## (101)-oriented alpha-cristobalite SiO2 with a silanol number of 4.9 OH/nm2 (all single silanols), reaction O-W(NtBu)2(NMe2)* + H2S → O-W(NtBu)2(SH)* + HNMe2 (co-reactant's ligand exchange; following O-H* + W(NtBu)2(NMe2)2 → O-W(NtBu)2(NMe2)* + HNMe2; the grafted W is bonded to one O of the surface), cell area 1.63 nm²
transition-state theory on HSE06-D3(BJ)//r²SCAN+rVV10 results
remark: r2SCAN+rVV10 missed its lab check on barriers; a lower path may exist
log10 surface reaction rate constant (s⁻¹, from the adsorbed state, 300 °C): 2.8
log10 surface reaction rate constant (s⁻¹, from the adsorbed state, 400 °C): 4.2